First-principles data

interstitial C atom in the vicinity of the SiO2/Si3N4 interface, 1.3 Å into the amorphous SiO2 from interface 2, bonded to 1 N + 1 O + 1 Si at charge +2, bonded to 1 O + 2 Si at charge -2
functional: HSE06 hybrid DFT
remark: one site in one model; the defect moves or rebonds away from this site
net spin moment, q = 0: 0.00 μ_B
length of the shortest bond formed by the C atom, with H, charge state 0: 1.088 Å
q_IAO(C), charge state 0: -0.59 e

In-site-doped InSb (F-43m) with 4.5×10²⁰ Si atoms per cm³ (3.12% of that sublattice), periodic dopant array, charge state q = 0, cell fixed to the undoped r2SCAN+rVV10 lattice, no SOC
functional: HSE06 on r2SCAN geometries
remark: not checked against measurements
Fermi energy measured from the bottom of the conduction band for rigid filling of the undoped host bands with as many electrons: 0.979 eV
rigid-band density of states at the Fermi level of the undoped host at the same electron concentration: 2.5e+21 per eV per cm³

N vacancy with added O near the HfO2/GaN(0001) interface, 1.5 Å into the GaN from its (0001) gallium-face interface with HfO2 (interface 1)
functional: HSE06 hybrid DFT
remark: one site in one model; the defect moves or rebonds away from this site; includes a wider rearrangement of the stack; not checked against measurements
O binding energy at fixed charge state q = +1 (free-atom reference, positive = bound): 5.92 eV
energy released on binding a free O atom when EF lies at the top of the GaN valence band: 2.57 eV
energy gain on capture of a neutral O atom from vacuum (Fermi level at the centre of the GaN gap, positive if exothermic): 5.78 eV

protonolysis reaction Mo(OH)2Cl3(g) + H2O(g) → Mo(OH)3Cl2(g) + HCl(g)
functional: ωB97M-V//ωB97X-D3(BJ)
κ_Eck at 100 °C for the highest-lying TS: 1.1
κ_Eck at 200 °C for the highest-lying TS: 1.1
κ_Eck at 300 °C for the highest-lying TS: 1.1
κ_Eck at 400 °C for the highest-lying TS: 1

reaction Ti(N(CH3)2)2Cl2* → Ti(N(CH3)2)Cl2* + N(CH3)2* on Si-terminated C54-TiSi2(111) precovered with 5.1 I per nm², 1.36 nm² surface supercell
functional: harmonic transition-state theory on RPBE//rev-vdW-DF2
remark: the surface itself rearranges; any barrier to entering the layer is left out; only an estimate, as no saddle converged; may be too fast, as any rise to the separated fragments isn't counted
base-10 logarithm of the reaction probability per incident gas molecule at 300 °C, if not blocked by the layer: -28.2

Ti(OH)3-NHTi(OH)3 + HO2⁻ in water, Ti-N cleavage with the O-O bond of HO2⁻ preserved (cluster model of the oxidized surface of a nitride of Ti), 3 additional explicit water molecules, 1 M etchant, pathway in which the metal first binds the incoming group
functional: PBE0-D3(BJ)/SMD//B3LYP-D4
remark: this method missed its lab check; includes the metal's uptake of water; the metal may hold too few waters; forms with a further bridge, which can be much lower, were left out
G_rel of the 1st TS (forming Ti–O bond, 25 °C, zero at separated reactants): -47.7 kJ/mol
Gibbs free energy of the first intermediate (bond intact, new non-water ligand on the metal) relative to the separated reactants at 25 °C: -57.0 kJ/mol
relative Gibbs energy ΔG of INT2 (bond uncleaved, incoming non-water group bound to the metal, 25 °C, separated reactants as zero): -79.5 kJ/mol
relative Gibbs energy of the third transition state (hydrogen transfer, 25 °C, separated reactants = 0): -75.0 kJ/mol
G(INT3) − G(separated reactants) at 25 °C with the bond intact and a new non-water group bound to the metal: -100.2 kJ/mol

gaseous Ni(OH)(dmamp), name: (1-dimethylamino-2-methyl-2-propoxo)(hydroxo)nickel
functional: ωB97M-V//ωB97X-D3(BJ)
energy change of the anion on relaxation from the neutral geometry: -0.27 eV

Si0.5Ge0.5(100) with Si–OH and Ge–H on every dimer, alternating sides along the dimer row, F atom (bonded to Si of the surface; one of 2 alike) of reacted F2 (split into 2 × F (on Si)), coverage = 0.82/nm2
functional: PBEsol ΔSCF on r2SCAN+rVV10 geometries
remark: not checked against measurements; one random arrangement of the alloy; other products may be lower
F 1s core-level shift with respect to F bound to another F in gaseous F2: -6.26 eV

Rh(MeCp)(chd) adsorbed on Rh(111) precovered with 7.6 O per nm², 1.57 nm² cell, chd: 1,3-cyclohexadiene
functional: optB88-vdW//rev-vdW-DF2
remark: the same calculation in rev-vdW-DF2 missed its lab check on clean surfaces; includes a transfer of charge that depends on the cell, and is probably overstated; the layer has a lower arrangement that the search missed; the search may have missed a lower arrangement of the layer; it binds differently on the clean surface
change in adsorbate binding energy from the clean surface (positive = weakened, negative = strengthened): -0.06 eV

zinc-blende GaAs (space group F-43m), O on As's site next to S on As's site, charge +1, spin 1/2, about Cs symmetry, nucleus: Ga with 2 As at 2.48 Å and 1 S at 2.50 Å, with the most spin
functional: r2SCAN on HSE06 geometries
remark: this charge is never the stable one
net spin within the atom's Voronoi cell: 0.413 electrons

monoclinic HfO2, complex of a N-on-O substitution and a Ta-on-Hf substitution, charge -1, spin 1/2, on the O site with 4 Hf at a mean 2.20 Å, about C1 symmetry, nucleus: O with 3 Hf at 2.14 to 2.22 Å and 1 Ta at 2.18 Å, 2.18 Å from the atom with the most spin
functional: r2SCAN on HSE06 geometries
remark: in a test radical the isotropic part was over 25% off the all-electron value
¹⁷O Fermi contact term: -3.37 MHz
¹⁷O dipolar hyperfine coupling T (A∥ = a_iso + 2T): -5.10 MHz

(B, Y)-codoped w-AlN with B on 4.17% and Y on 4.17% of cation sites, zero stress, one Al44B2Y2N48 SQS supercell, coherent switching path through the planar layered-hexagonal structure
functional: DFT (PBEsol)
remark: the same calculation in r2SCAN+rVV10 missed its lab check; real films switch at far lower fields
forward intrinsic coercive field (maximum-slope estimate from the switching path): 28.7 MV/cm
intrinsic coercive field from the maximum slope of the switching path, backward: 29.2 MV/cm

amorphous In-Ga-Zn oxide (In:Ga:Zn = 2:1:1), Ga atom (bonded to 4 O; 3.04 Å from the defect) at an O vacancy with one H 2.3 Å away (charge -1; as H on metal; the missing O was bonded to 1 In and 2 Ga; the metals nearest to the vacant site are Ga at 1.7 Å, In at 1.7 Å, Ga at 2.2 Å, Zn at 3.2 Å and In at 3.2 Å)
functional: LAK on r2SCAN geometries
remark: such values missed their lab check; a learned potential made the glass; it may ionize in a larger cell; metals trap two of the electrons, and in HSE06 such forms are almost never as stable as charge +1
⁷¹Ga NMR quadrupolar coupling parameter C_Q: 22.1 MHz

the gas-phase dissociative ionization e⁻ + ScCl2(OtBu) → ScCl2 + OtBu⁺ (rearranged) + 2 e⁻
functional: B2GP-PLYP-D3(BJ)//ωB97X-D3(BJ)
remark: not checked against measurements
thermodynamic threshold (T = 0 K): 11.29 eV

short-circuited HfN(111)/HfO2(001)/HfN(111) capacitor with a polar Pca2_1 film and N-terminated electrodes, film thickness 8 cation planes, misfit strain taken up by rock-salt HfN, sharp interfaces, no domain walls, P measured from cubic fluorite
functional: PBEsol on r2SCAN+rVV10 geometries
remark: not checked against measurements; the electrode is strained by up to 5.8%; an electrode reconstructed
Ez in the film (+z along the out-of-plane polarization): 1.8 MV/cm

HI* dissociation into H* and I* on Cl-covered Ru(0001) (6.9 Cl atoms nm⁻²), 1.02 nm² surface supercell
functional: RPBE//rev-vdW-DF2
reverse barrier height, Eb,rev, from products at infinite separation on the surface: 1.32 eV

Y(11-20) surface (space group P63/mmc), 16.6 Å slab model cut between planes separated by 1.84 Å, atomic positions optimized in a (1×1) cell
functional: r2SCAN meta-GGA
remark: a lower, probably false magnetic state was set aside
electron work function: 3.0 eV
experiment: Y (hcp, P63/mmc): work function 3.1 eV (polycrystal)

gaseous Se(SiH3), name: (silyl)selenium
functional: binary-encounter-Bethe (BEB) theory on G0W0 levels//ωB97X-D3(BJ)
remark: not checked against measurements
k_ion (Maxwellian electrons, kBT = 2 eV): 3.8e-16 m³/s
k_ion (Maxwellian electrons, kBT = 3 eV): 2.9e-15 m³/s
k_ion (Maxwellian electrons, kBT = 5 eV): 1.7e-14 m³/s
k_ion (Maxwellian electrons, kBT = 10 eV): 7.8e-14 m³/s

individual Sn adatom at the Pt(111) B-step with triangular microfacets
functional: DFT (PBEsol)
remark: the same calculation in r2SCAN+rVV10 missed its lab check on metal adatoms
atomic adsorption energy at the ascending step edge, relative to the free atom (negative if bound): -5.927 eV

low-density amorphous SiO2 network, reaction Si-O + HCl → Si-Cl + H-O of one molecule with one Si-O bond, attack on Si bonded to 4 O, cleaving one 1.64 Å bond to O that bridges 2 Si at 134°, site chosen for low product energy
functional: transition-state theory on r2SCAN+rVV10
remark: not checked against measurements; the glass is a bond-switching model; may be several orders of magnitude too high; rough, as the saddle's unstable mode wasn't resolved; no tunnelling or back reaction
log10 of the rate constant in s⁻¹ from the pre-reaction complex at 25 °C: -10.1
log10(r/s⁻¹) for the per-bond rate r at 25 °C and an equilibrium gas pressure of 1 bar: -11.7

interstitial H in amorphous In-Sn oxide (In:Sn = 9:1), 153-atom sample no. 2
functional: DD-PBE0
remark: a learned potential made the glass; not checked against measurements
thermodynamic transition level (+1/-1) below EC (most favorable site per charge state, only hydride configurations at q = -1): -1.12 eV
Ec − E(+1/-1), lowest-energy site for each charge state: -0.86 eV

Ga2O3 (amorphous), Ga atom (bonded to 5 O; 2.00 Å from the defect) at an O vacancy (charge +2; the missing O was bonded to 3 Ga; nearest metals Ga at 1.7 Å, Ga at 2.0 Å, Ga at 2.8 Å, Ga at 3.3 Å and Ga at 3.3 Å)
functional: HSE06 on r2SCAN geometries
remark: such values missed their lab check; a learned potential made the glass; includes a lasting rearrangement of the glass
⁷¹Ga NMR quadrupolar coupling parameter C_Q: 26.4 MHz

a-InGaO (In:Ga = 3:1), O atom (bonded to 4 In; 2.83 Å from the defect) at interstitial H (charge -1; as a hydroxyl; nearest metals Ga at 2.3 Å, In at 2.7 Å, In at 2.8 Å, In at 2.9 Å and In at 3.1 Å)
functional: LAK on r2SCAN geometries
remark: such values missed their lab check; a learned potential made the glass; metals trap two of the electrons, and in HSE06 such forms are almost never as stable as charge +1; includes a lasting rearrangement of the glass
¹⁷O quadrupolar coupling constant C_Q: 2.40 MHz

4H-SiC (space group P63mc), O on C's site next to Ti on Si's site, in its lowest form at each charge
functional: DD-r2SCAN
remark: the spin is unsure; not checked against measurements
transition level ε(+1/0) measured from the VBM: 2.38 eV
pressure coefficient of the (+1/0) transition level relative to the valence band maximum: 13 meV/GPa
linear pressure coefficient of E_CBM − ε(+1/0): -10 meV/GPa

IrAl intermetallic (space group Pm-3m), bromine trapped by the aluminum vacancy
functional: r2SCAN+rVV10 on rescaled r2SCAN geometries
remark: not checked against measurements; the real crystal is probably full of vacancies, unlike this ideal one; the small cell strains the interstitial, raising its energy
common logarithm of the vacancy content per matrix atom that puts half of the Br in Br–vacancy complexes at 100 °C: -74.8
common logarithm of the vacancy content per matrix atom that puts half of the Br in Br–vacancy complexes at 400 °C: -41.3
common logarithm of the vacancy content per matrix atom that puts half of the Br in Br–vacancy complexes at 800 °C: -25.7

the reaction Ru(acac)3* → Ru(CH3C(O)CC(CH3)O)(acac)2* + H* on Al-terminated RuAl(100) precovered with 22.3 Ru per nm², 1.61 nm² cell, acac: acetylacetonate
functional: optB88-vdW//rev-vdW-DF2
remark: the same calculation in rev-vdW-DF2 missed its lab check on clean surfaces' barriers; the search may have missed a lower arrangement of the layer; it binds differently on the clean surface
ETS(covered) − ETS(clean), both relative to the gas phase: -4.22 eV

HfSiO4 (space group I41/amd), Si on Hf's site next to a vacancy of O, in its lowest form at each charge
functional: HSE06 hybrid DFT
remark: not checked against measurements
relaxation volume ΔV_rel of the +2 charge state, Fermi energy at the valence band edge: -10.1 Å³
relaxation volume at charge +2, Fermi level at the bottom of the conduction band: -2.3 Å³
slope of defect formation energy vs. (001) biaxial tensile strain, charge state +2, Fermi level at VBM: 375 meV/%
rate of change of the formation energy with uniaxial-stress tensile strain along [100], q = +2, Fermi energy at the valence band edge, lowest value over orientations: 63 meV/%
max ∂E_form/∂ε for [100] uniaxial stress, tension positive, maximum taken over orientations, charge state q = +2, εF = VBM: 294 meV/%

SiH2Cl2 on F-passivated α-Al2O3(0001) with 5.1 terminal and 5.1 bridging F per nm², coverage 0.73 per nm², reacted: split into SiH2Cl (on F) and Cl (on Al), 1 Si-Cl bond opened
functional: RPBE-D3//r2SCAN+rVV10
remark: not checked against measurements; other products may be lower
reactive adsorption energy relative to the gas-phase molecule (negative = exothermic): -0.69 eV

amorphous Ga-Zn oxide (Ga:Zn = 5:1), O atom (bonded to 3 Ga at 1.82 to 1.95 Å) (the lower in coupling of 2 such), defect-free, quenched sample 3
functional: LAK on r2SCAN geometries
remark: such values missed their lab check; a learned potential made the glass
¹⁷O quadrupolar coupling constant C_Q: 5.23 MHz

sublimation Cd2(C12H28NP2Se2)2(Me)2(s) → Cd2(C12H28NP2Se2)2(Me)2(g) (C12H28NP2Se2 has SMILES CC(C)P(=[Se])(N=P([Se-])(C(C)C)C(C)C)C(C)C), molecular crystal, SG P-1, 1 f.u./primitive cell
functional: rev-vdW-DF2
remark: this method missed its lab check on differences between like compounds
zero-point energy difference (gas − solid): -3.9 kJ/mol

molybdenum solute at the Σ3[1-10](111) symmetrical tilt grain boundary in body-centered cubic tungsten, 0.70 nm² per solute atom
functional: DFT (PBEsol)
remark: only its sign in r2SCAN was checked against measurements
Rice-Wang embrittlement energy per solute atom, signed negative for embrittlers and positive for cohesion enhancers, solute not redistributed after cleavage: 0.01 eV

conversion of H2O and Sn(OH)3(OSnF3) to SnF3(OH) and Sn(OH)4 in an aqueous medium, undissociated solutes at 1 mol L⁻¹ in pure water, no explicit solvent molecules
functional: DLPNO-CCSD(T)/CBS//B3LYP-D4 plus ωB97M-V/SMD solvation
remark: checked against only a few measurements
G(products) − G(reactants) at 25 °C: -6.1 kJ/mol